DFT results

low-density a-InGaZnO4 (ρ = 5.53 g/cm³), Ga atom (neighbours O at 1.85, 1.89, 1.91 and 2.03 Å; H at 1.69 Å; nearest metal In at 2.95 Å; 1.69 Å from the defect) at an O vacancy holding one H (charge -1; as H on metal; the missing O was bonded to 3 In and 1 Ga; nearest metals Ga at 2.0 Å, In at 2.2 Å, In at 2.3 Å, In at 2.7 Å and In at 3.0 Å) by HSE06 on r2SCAN geometries (remark: such values missed their lab check; a learned potential made the glass; metals trap two of the electrons, and in HSE06 such forms are almost never as stable as charge +1) → quadrupole coupling C_Q of ⁷¹Ga 14.0 MHz, field-gradient asymmetry η 0.48